* ScTiRh2 in P4/mmm: DFT-r2SCAN density of states at the Fermi level 0.93 per eV per atom
* Ag2GaTeSe4 in No. 1: r2SCAN+rVV10 density of states at the Fermi level 0.39 per eV per atom
* Tm5In3 in No. 193: DFT-r2SCAN density of states at the Fermi level 1.09 per eV per atom
* Al23B50 in No. 2: DFT-r2SCAN density of states at the Fermi level 0.090 per eV per atom